Within r2SCAN, Ti substituting for Al at the Σ3 (112)[1-10] symmetric tilt grain boundary in CsCl-type IrAl (most stable site, one solute atom per 0.88 nm²) is found to have a solute-to-nearest-Ir distance for the Ti solute of 2.55 angstrom, a solute-to-nearest-Al distance for the Ti solute of 3.02 angstrom, a Bader charge on the Ti solute atom of 1.62 e and a Voronoi cell volume of the Ti solute of 14.4 Å3.